PET-OMAD-S (machine-learned potential) predicts that a (110)-oriented surface of zinc-blende Sn0.5Ge0.5 (4.4 Å slab, dangling bonds saturated with H) has a surface energy referenced to the bulk and molecular H2 of 0.402 J/m².